DFT results

Q: What does DFT (PBE) give for WCrO₆ (tungsten chromium oxide) (P4/mmm, #123) (-1% (001) biaxial strain)?
A: The average in-plane normal stress (+ tensile, − compressive) is -6.019 GPa.

Q: What does DFT (PBEsol) give for dipotassium disilicate (I4₁/a, #88) (+1% (110) biaxial strain)?
A: The average in-plane normal stress (+ tensile, − compressive) is 0.716 GPa.

Task: estimate the DFT (PBEsol) result for α-yttrium trialuminide (-3.6% (0001) biaxial strain).
Answer: average in-plane normal stress (+ tensile, − compressive) -3.982 GPa

Q: What does DFT (PBEsol) give for Cs₂PbO₃ (cesium lead oxide) (Cmcm, #63) (+3% (001) biaxial strain)?
A: The average in-plane normal stress (+ tensile, − compressive) is 2.211 GPa.

Q: What does GFN1-xTB (tight binding) give for CGeSi₂ (I4̄2d, #122) (-1.5% (100) biaxial strain)?
A: The average in-plane normal stress (+ tensile, − compressive) is -3.155 GPa.

Q: What does DFT (PBE) give for the Ag-In-Sn compound Ag₆InSn (P4/mmm, #123) (+1.5% (001) biaxial strain)?
A: The average in-plane normal stress (+ tensile, − compressive) is 0.407 GPa.

Task: estimate the DFT (LDA) result for LaAlSi (lanthanum aluminum silicide) (I4₁md, #109) (+2.4% (001) biaxial strain).
Answer: average in-plane normal stress (+ tensile, − compressive) 3.407 GPa

Task: estimate the DFT (PBEsol) result for Mg2GeSiO6 (R3) (+2% biaxial strain in the (0001) plane).
Answer: average in-plane normal stress (+ tensile, − compressive) 9.273 GPa

Task: estimate the PBE+D3(BJ) result for Hf5S6Se4 (Cm) (-3% biaxial strain in the (001) plane, other dimensions held).
Answer: average in-plane normal stress (+ tensile, − compressive) -5.462 GPa

Task: estimate the DFT (PBE) result for YSc3O6 (R3) (+4.5% biaxial strain in the (11-20) plane, other dimensions held).
Answer: average in-plane normal stress (+ tensile, − compressive) 12.84 GPa

Task: estimate the DFT (PBE) result for GeO₄Sn (P2₁/c, #14) (+3% (001) biaxial strain, out-of-plane dimension fixed).
Answer: average in-plane normal stress (+ tensile, − compressive) 9.661 GPa

Task: estimate the DFT (PBE) result for InGaO₃ (indium gallium oxide) (R32, #155) (+2.4% (0001) biaxial strain).
Answer: average in-plane normal stress (+ tensile, − compressive) 7.907 GPa

Q: What does DFT (LDA) give for GaAl2 (P-3m1) (-2.4% biaxial strain in the (0001) plane) (remark: doubtful: the k-mesh, or the interpolation on it, may be too coarse)?
A: The average in-plane normal stress (+ tensile, − compressive) is -2.782 GPa.

Q: What does DFT (PBE) give for the Ni-Cu-Sn compound Ni₃Cu₃Sn₂ (Pmm2, #25) (-0.5% (001) biaxial strain) (remark: doubtful)?
A: The average in-plane normal stress (+ tensile, − compressive) is -0.913 GPa.

Q: What does DFT (LDA) give for BST 50/50 (Fm3̄m, #225) (+3% (001) biaxial strain, out-of-plane dimension fixed)?
A: The average in-plane normal stress (+ tensile, − compressive) is 11.92 GPa.

Task: estimate the PBE+D3(BJ) result for ClCuPSb (P3m1, #156) (-1.5% (0001) biaxial strain) (remark: doubtful).
Answer: average in-plane normal stress (+ tensile, − compressive) -1.398 GPa